First-principles data

With DFT-HSE06, we obtain for monoclinic Sn₂Sr₄Sb₃P in Cm a formation energy of -0.8 eV atom⁻¹.
Calculations on the (100) facet of orthorhombic GaAuSe₂ in Pna2₁ (film 10.1 angstroms in thickness) with DFT-r2SCAN (remark: doubtful: this method may have relaxed the cell to another structure than the given one) yield a γ_surf of 0.3 J/m2.